Formula	Case	Theory	d_min(Au-Au) in the cluster [Å]	Minimum distance to surface O atoms [Å]	Total Bader charge of the cluster [e]	Σm_Hirshfeld over the cluster atoms (spin only) [μB]	Metal–support adhesion energy of the whole cluster, with the free cluster held in its adsorbed shape (positive if bound) [eV]
Au_5 cluster on hydroxylated α-Al2O3(0001) with 15.3 bridging OH groups per nm²	lowest heaped or upright form	r²SCAN+rVV10	2.59	2.18	-0.23	1.0	2.51